amorphous SiO₂ surface bearing 4.1 OH groups per nm², reaction C8H18O3P* + H2O → OctPO3H2 + OH* at a full inhibitor layer of octylphosphonic acid (bound by OctPO3H2 + OH* → PC8H18O3* + H2O; 4.1 per nm²), 1.45 nm² surface unit cell, gas-phase pressure of 10 Pa; transition-state theory on ωB97M-V//r²SCAN+rVV10 (remark: r2SCAN+rVV10 missed its lab check on layers' densities and losses; one patch of a glass that a learned potential made; the reference surface relaxed to a lower form; the slab has a lower form); Arrhenius-form activation energy for release of the gaseous product from the surface at 250 °C: 1.56 eV; log10 of the first-order rate constant for desorption of the gaseous product in s⁻¹ at 250 °C: 7.3